| crystal | symmetry | system | functional | remark | result |
|---|---|---|---|---|---|
| fragmentation of surface-bound SiH3CH3 into surface-bound CH3 and SiH3 on NiSi(111) with Ni/Si termination and a pre-existing Si adlayer of 2.6 atoms nm⁻² | - | simulation cell of 1.16 nm² in the surface plane | harmonic transition-state theory on RPBE//rev-vdW-DF2 | - | log10 of the reverse reaction rate per site in s⁻¹ at unit coverages and 300 °C -11.4; log10 of the reactive uptake coefficient per gas-surface collision at T = 300 °C -21.8 |
| C | Fd-3m | beryllium–nitrogen complex (Be_C–N_C), charge 0, spin 1/2, about Cs symmetry, nucleus: C with 3 C at 1.49 to 1.51 Å and 1 Be at 1.77 Å, with the most spin | HSE06 | - | A_iso(¹³C) 88.4 MHz; dipolar ¹³C hyperfine coupling constant T (A∥ = a_iso + 2T) 44.7 MHz; spin density integrated over the atom's Voronoi cell 0.365 electrons; net s-electron spin within the atom's projector augmented-wave sphere 0.020 electrons; p-orbital spin population in the atom's PAW sphere 0.242 electrons |
| neutral Sn–O bond hydrolysis in Sn(OH)F2–OSn(OH)3 (SnO2 cluster model) in water | - | model with 3 extra explicit waters, bond hydrolysis in pure water | ωB97M-V/SMD//B3LYP-D4 | this method missed its lab check; the metal has fewer neighbors than in many solids, so may react far more easily than its film; the metal may hold too few waters; ωB97M-V's barriers on metals are below measured ones; forms with a further bridge, which can be much lower, were left out | largest free energy barrier at 25 °C measured from the reactants or any preceding minimum 51.3 kJ/mol; lg(k/s⁻¹) per bond from Eyring theory in pure H2O at 25 °C 3.8 |
| (111) face of bare iridium | - | ordered monolayer of the thiol C7H8S (R-SH → RS* + ½ H2, R = benzyl), grafting density 3.93 molecules/nm², 2 per simulation cell | rev-vdW-DF2 | this kind of calculation missed its lab check | d_SAM (top uncoated-surface atom to top adsorbate atom, excl. H) 6.4 Å |
| clean Si(111)(2×2) with adatoms | - | band of the umbrella of GeH3 bonded to Si (2 modes per cell) at the reacting site after the step Ge2H6(g) → GeH3* + GeH3* (at an adatom and the nearest rest atom (bare Si and bare Si)), lateral cell size 1.5 nm² | PBEsol | not checked against measurements; the product may have lower forms | IR intensity per cell from the dynamic dipole normal to the surface 180 km/mol |
| gas-phase dissociative ionization e⁻ + ZnEt(SMe) → ZnEt + SMe⁺ (rearranged) + 2 e⁻ | - | - | CCSD(T)//ωB97X-D3(BJ) | not checked against measurements | thermochemical reaction threshold ΔE(0 K) 11.30 eV |
| interstitial H in amorphous In-W oxide (In:W = 14:1) | - | 156-atom sample no. 3 | DD-PBE0 | a learned potential made the glass; not checked against measurements | charge transition level ε(+1/-1) below the CBM using the lowest-energy site of each charge state (-1 state restricted to the hydride) -0.99 eV; Ec − E(+1/-1), lowest-energy site for each charge state -0.71 eV |
| β-phase Ga2O3 (010) facet with a hydroxyl layer of 5.8 terminally bound and 5.8 bridge-bonded OH per nm² | - | Ti atom (in C6H18N3Ti; bonded to 3 N, and to 3 O of the surface) of the adsorbed product of the step O-H* + Ti(NMe2)4 → O-Ti(NMe2)3* + HNMe2, at a coverage of 0.73/nm² | PBEsol ΔSCF on r²SCAN+rVV10 geometries | its lab check passed, but had no case like this; its calibration, in a metal, may not carry over; the product may have lower forms; less sure for a transition metal in a compound | Ti 2p3/2 binding energy (referenced to the vacuum level of the adsorbate-free surface, calibrated to one measured line) 461.25 eV |
| amorphous indium-gallium oxide (3:1 In:Ga) | - | O atom (bonded to 3 In and 1 Ga; 2.70 Å from the defect) at an O vacancy with one H 2.3 Å away (charge -1; as H on metal; the missing O was bonded to 4 In; the metals nearest to the vacant site are Ga at 1.6 Å, In at 2.2 Å, In at 2.3 Å, In at 2.6 Å and In at 3.7 Å) | r2SCAN | such values missed their lab check; a learned potential made the glass; it may ionize in a larger cell; metals trap two of the electrons, and in HSE06 such forms are almost never as stable as charge +1 | ¹⁷O NMR quadrupolar coupling parameter C_Q 3.57 MHz; quadrupolar asymmetry parameter ηQ 0.67 |
| protonolysis reaction Ga(C2H5)2(CH3O)(g) + CH3OH(g) → Ga(C2H5)(CH3O)2(g) + C2H6(g) | - | - | transition-state theory with Eckart tunneling on r²SCAN-D4//ωB97X-D3(BJ) | the same calculation in ωB97M-V missed its lab check on rates | log10 of the bimolecular rate constant in cm³/(molecule·s) at 100 °C (high-pressure limit) -19.0; log10 of the bimolecular rate constant in cm³/(molecule·s) at 200 °C (high-pressure limit) -18.2; log10 of the bimolecular rate constant in cm³/(molecule·s) at 300 °C (high-pressure limit) -17.6; log10 of the bimolecular rate constant in cm³/(molecule·s) at 400 °C (high-pressure limit) -17.1 |
| the reaction SiHCl3* → SiCl3* + H* on Si-terminated NbSi2(10-12) precovered with 3.9 CH3O per nm² | - | 1.53 nm² cell | harmonic transition-state theory on rev-vdW-DF2 | this method missed its lab check on clean surfaces' barriers; the saddle is mainly another motion than the bond's breaking; may be too fast, as any rise to the separated fragments isn't counted | log10(reaction probability per collision from the gas) at 300 °C, site blocking by the layer ignored -1.8 |
| MoC | P-6m2 | Y migration by the vacancy mechanism, on Mo's site, paired with a vacancy of Mo | optB86b-vdW on r²SCAN geometries | the same calculation in r2SCAN missed its lab check | Ea for diffusion at constant cv 2.35 eV |
| amorphous Ga-Zn oxide (Ga:Zn = 1:1) | - | O atom (bonded to 1 Ga and 2 Zn; 3.43 Å from the defect) at interstitial H (charge +1; as a hydroxyl; nearest metals Zn at 2.3 Å, Ga at 2.6 Å, Ga at 2.6 Å, Zn at 2.6 Å and Zn at 2.7 Å) | LAK on r²SCAN geometries | such values missed their lab check; a learned potential made the glass | ¹⁷O NMR quadrupolar coupling parameter C_Q 5.37 MHz |
| Nb_4 cluster supported on a MoTe2 monolayer | - | lowest-energy structure found, unreacted with the surface | r²SCAN+rVV10 | this method missed its lab check; rests on an intact structure that is metastable against reacting with the surface | binding energy per atom relative to isolated adatoms (positive = bound) 1.77 eV; energy cost of splitting off one atom as an isolated adatom 2.73 eV; reaction energy for dissociation into adsorbed fragments of 2 and 2 atoms 4.09 eV |
| clean (0001) surface of ruthenium | - | band of the bend of CH bonded to two C and Ru (the 3rd highest in wavenumber of 7 such; 2 modes per cell) at the reacting site after the step RuCp2 → Ru(C5H5)* + C5H5*, lateral cell size 1.0 nm² | rev-vdW-DF2 | such values missed their lab check in r2SCAN+rVV10; the product may have lower forms | intensity-weighted ⟨ν̃_harm⟩ 1223 cm^-1 |
| layered hexagonal (held flat) GaN with Be on 8.33% of the cation sites and Ti on 8.33% of the cation sites | - | stress-free, one quasi-random Ga40Be4Ti4N48 cell | HSE06 on r²SCAN+rVV10 geometries | not checked against measurements | valence band offset relative to the wurtzite phase (anion-aligned) 0.49 eV; ΔCBM vs. wurtzite, anion alignment 0.35 eV |
| a-Si3N4 with NH2 and NH surface densities of 4.3 and 4.3 nm⁻² | - | band of the bend of NH bonded to two Si (mixed with the antisymmetric Si-N stretch of NH bonded to two Si; the 2nd highest in wavenumber of 3 such; 3 modes per cell), lateral cell size 1.2 nm² | PBEsol | such values missed their lab check in r2SCAN+rVV10; one small patch, and a learned potential made the glass | intensity-weighted ⟨ν̃_harm⟩ 1064 cm^-1 |
| P-for-Si substitution at the CoSi2(111)/3C-SiC(111) coincidence-lattice interface with Si/Si terminations | - | most favorable segregation site, 1 solute per 1.10 nm², supercell with 9:13 surface cells, rotation angle 13.9°, in-plane strains in SiC of 1.5% and 1.5% | r2SCAN | an idealized interface, with no sites tried inside the SiC | nearest Co neighbor distance of the P solute 2.21 Å; nearest Si neighbor distance of the P solute 2.31 Å; Bader charge of the P solute -0.85 e; atomic magnetic moment of the P solute, Hirshfeld partitioning 0.00 μB; Voronoi cell volume of the P solute 14.3 Å^3 |
| Be/Si co-doped rocksalt GaN with 25% Be and 25% Si on the cation sites | - | fully relaxed, single Ga24Be12Si12N48 SQS | PBEsol | the same calculation in r2SCAN+rVV10 missed its lab check | relative energy with respect to the wurtzite phase 777.7 meV per formula unit |
| zinc-blende InP | F-43m | germanium replacing phosphorus, charge 0, spin 1/2, about C1 symmetry, nucleus: In with 3 P at 2.54 to 2.57 Å and 1 Ge at 2.70 Å, 2.7 Å from the atom with the most spin | HSE06 | sensitive to the k-mesh; the isotropic part lacks core polarization | Fermi contact hyperfine parameter a of ¹¹⁵In 41.8 MHz; ¹¹⁵In dipolar hyperfine coupling T (A∥ = A_iso + 2T) 68.5 MHz |
| zinc-blende GaP | - | silicon–vacancy complex (Si_Ga–V_P), charge -1, spin 1/2, about C1 symmetry, nucleus: P with 4 Ga at 2.35 to 2.39 Å, 2.39 Å from the atom with the most spin | DD-PBE0 on HSE06 geometries | a lower, rearranged state exists; the isotropic part lacks core polarization | isotropic ³¹P hyperfine coupling constant 126 MHz; b(³¹P) (A∥ = a + 2b) 15.9 MHz |
| substrate-free Hf0.5Zr0.5O2 film with a thickness of 6 cation layers, cut parallel to the (001) plane of the polar Pca21 crystal | - | P along c, Hf and Zr in alternate planes, 1×2 periodicity, 2 OH⁻ on the positive polar surface and 2 H⁺ on the negative polar surface, doping 1 Mg_Hf and 1 V_O per 53 Å², dopant sites in the top cation layer of the positive polar surface | LDA on r²SCAN+rVV10 geometries | not checked against measurements; sensitive to the arrangement of H | ΔE_vac(doped) − ΔE_vac(undoped) with ΔE_vac taken as positive minus negative polar face 0.28 eV |
| Bi monomer at a close-packed step on Nb(110) | - | - | transition-state theory on RPBE with PBEsol's prefactor | the same calculation in r2SCAN+rVV10 missed its lab check on barriers; the slab's magnetism may be an artefact | edge-diffusion jump rate per path along the base of the step at 25 °C 88000 s⁻¹; edge-diffusion jump rate per path along the base of the step at 100 °C 2.5e+06 s⁻¹; edge-diffusion jump rate per path along the base of the step at 250 °C 1.1e+08 s⁻¹; edge-diffusion jump rate per path along the base of the step at 400 °C 9.4e+08 s⁻¹ |
| a-SiO2 (4.1 OH/nm²) | - | band of the umbrella of CH3 bonded to Si (2 modes per cell) at the reacting site after the step O-H* + SiMe3(NEt2) → O-SiMe2(NEt2)* + CH4, lateral cell size 1.5 nm² | r²SCAN+rVV10 | such values missed their lab check in r2SCAN+rVV10; one small patch, and a learned potential made the glass; the product may have lower forms | intensity-weighted ⟨ν̃_harm⟩ 1276 cm^-1; harmonic wavenumber after deuteration (H → D) 1013 cm^-1 |